Compound  Space group  System  Theory  Density of states within about 0.2 eV of the Fermi level [states/eV per atom]
ReWS4  C2/m, monoclinic  ultrathin sheet, 1-layer  rev-vdW-DF2  0.490
NiCoGeSi(010) slab  Pmc21, orthorhombic  film 17.5 angstroms in thickness  r²SCAN  0.322
Ni2GeSi(010) slab  Pmc21, orthorhombic  film 11.5 angstroms in thickness  r²SCAN  0.487
NiRhAs(100) slab  P4/nmm, tetragonal  film 12.4 angstroms in thickness  GGA-PBEsol  0.446